Calculated properties

r2SCAN meta-GGA gives CaScHfPt2 (I-4m2) (remark: metallic, and in good metals electrons carry most of the heat) a bulk-to-shear modulus ratio of 3.61, a speed of longitudinal sound waves of 3.88 km s⁻¹, a shear wave velocity of 1.74 km s⁻¹, a Debye velocity of 1.97 km s⁻¹, a Debye temperature (ΘD) of 207 K and a lower limit of lattice thermal conductivity of 0.51 W/(m·K).
r2SCAN meta-GGA predicts that CrSn2 (Fddd) (remark: metallic, and in good metals electrons carry most of the heat) has a bulk-to-shear modulus ratio of 1.79, a speed of longitudinal sound waves of 3.64 km s⁻¹, a shear wave velocity of 2.06 km s⁻¹, a Debye velocity of 2.29 km s⁻¹, a Debye temperature (ΘD) of 245 K and a lower limit of lattice thermal conductivity of 0.56 W/(m·K).
r2SCAN meta-GGA predicts that GaPtSm (Pnma, No. 62) (remark: metallic, and in good metals electrons carry most of the heat) has a bulk-to-shear modulus ratio of 3.79, a speed of longitudinal sound waves of 3.70 km s⁻¹, a shear wave velocity of 1.64 km s⁻¹, a Debye velocity of 1.85 km s⁻¹, a Debye temperature (ΘD) of 202 K and a lower limit of lattice thermal conductivity of 0.52 W/(m·K).
r2SCAN meta-GGA gives Zn₃Ni₂Y₂ (C2/m, No. 12) (remark: metallic, and in good metals electrons carry most of the heat) a bulk-to-shear modulus ratio of 2.39, a speed of longitudinal sound waves of 4.66 km s⁻¹, a shear wave velocity of 2.41 km s⁻¹, a Debye velocity of 2.70 km s⁻¹, a Debye temperature (ΘD) of 312 K and a lower limit of lattice thermal conductivity of 0.79 W/(m·K).
r2SCAN meta-GGA predicts that Tm₄Ba₃O₉ (R32, No. 155) has a bulk-to-shear modulus ratio of 2.03, a speed of longitudinal sound waves of 5.00 km s⁻¹, a shear wave velocity of 2.72 km s⁻¹, a Debye velocity of 3.04 km s⁻¹, a Debye temperature (ΘD) of 357 K and a lower limit of lattice thermal conductivity of 0.90 W/(m·K).
r2SCAN meta-GGA predicts that CoUB₄ (Pbam, No. 55) (remark: metallic, and in good metals electrons carry most of the heat) has a bulk-to-shear modulus ratio of 1.16, a speed of longitudinal sound waves of 6.90 km s⁻¹, a shear wave velocity of 4.37 km s⁻¹, a Debye velocity of 4.81 km s⁻¹, a Debye temperature (ΘD) of 673 K and a lower limit of lattice thermal conductivity of 1.9 W/(m·K).
r2SCAN+U gives Ti₁₁CaO₂₀ (P1̄, No. 2) a bulk-to-shear modulus ratio of 2.06, a speed of longitudinal sound waves of 7.61 km s⁻¹, a shear wave velocity of 4.13 km s⁻¹, a Debye velocity of 4.61 km s⁻¹, a Debye temperature (ΘD) of 615 K and a lower limit of lattice thermal conductivity of 1.8 W/(m·K).
r2SCAN meta-GGA predicts that AuNi₂CoN (P4/mmm, No. 123) (remark: metallic, and in good metals electrons carry most of the heat) has a bulk-to-shear modulus ratio of 2.82, a speed of longitudinal sound waves of 5.25 km s⁻¹, a shear wave velocity of 2.57 km s⁻¹, a Debye velocity of 2.89 km s⁻¹, a Debye temperature (ΘD) of 385 K and a lower limit of lattice thermal conductivity of 1.2 W/(m·K).
r2SCAN meta-GGA predicts that Er2WO6 (P2/c) has a bulk-to-shear modulus ratio of 2.07, a speed of longitudinal sound waves of 5.58 km s⁻¹, a shear wave velocity of 3.03 km s⁻¹, a Debye velocity of 3.38 km s⁻¹, a Debye temperature (ΘD) of 438 K and a lower limit of lattice thermal conductivity of 1.2 W/(m·K).
r2SCAN meta-GGA gives SrMgRh2Ge2 (P4mm) (remark: metallic, and in good metals electrons carry most of the heat) a bulk-to-shear modulus ratio of 1.83, a speed of longitudinal sound waves of 4.30 km s⁻¹, a shear wave velocity of 2.42 km s⁻¹, a Debye velocity of 2.69 km s⁻¹, a Debye temperature (ΘD) of 292 K and a lower limit of lattice thermal conductivity of 0.68 W/(m·K).
r2SCAN meta-GGA gives Zn₂V (I4/mmm, No. 139) (remark: metallic, and in good metals electrons carry most of the heat) a bulk-to-shear modulus ratio of 2.05, a speed of longitudinal sound waves of 5.03 km s⁻¹, a shear wave velocity of 2.73 km s⁻¹, a Debye velocity of 3.05 km s⁻¹, a Debye temperature (ΘD) of 378 K and a lower limit of lattice thermal conductivity of 1.0 W/(m·K).
r2SCAN+U predicts that HfMn₂F₈ (C2/m, No. 12) has a bulk-to-shear modulus ratio of 2.27, a speed of longitudinal sound waves of 3.84 km s⁻¹, a shear wave velocity of 2.02 km s⁻¹, a Debye velocity of 2.26 km s⁻¹, a Debye temperature (ΘD) of 286 K and a lower limit of lattice thermal conductivity of 0.79 W/(m·K).